Computed values

Within DFT (PBEsol), H diffusion along the coincidence interface of Cu(111) with N-terminated wurtzite AlN(000-1) (matched at 13:9 surface cells, rotated by 13.9°, AlN strained by -2.2% and -2.2%) (remark: the same calculation in r2SCAN missed its lab check; an idealized interface; some host atoms leave their sites in the lowest form; the cell's two interfaces act on each other across the thin layer) is found to have an energy of the H interstitial relative to the lowest-energy H configuration there of 0.00 eV.